Calculated properties

formula  space group  case  theory  remark  result
Fe3Ge  Fm-3m  uniaxially strained by +1% along [111]  PBEsol  -  orbital moment of the most magnetic element 0.031 Bohr magnetons; strain-induced change in total energy 1.203 meV atom⁻¹; longitudinal stress in uniaxial tension (+) or compression (−) 3.378 GPa
CrMn2Co  Fm-3m  +2.4% biaxial strain in the (110) plane, other dimensions held  LDA  doubtful  orbital moment of the most magnetic element 0.020 Bohr magnetons; strain-induced change in total energy 19.45 meV atom⁻¹; direction-averaged in-plane stress σ_ip (positive for tension) 11.61 GPa
VMn2Si  P4/mmm  -1.5% biaxial strain in the (001) plane  PBEsol  -  orbital moment of the most magnetic element 0.009 Bohr magnetons; strain-induced change in total energy 7.503 meV atom⁻¹; direction-averaged in-plane stress σ_ip (positive for tension) -7.035 GPa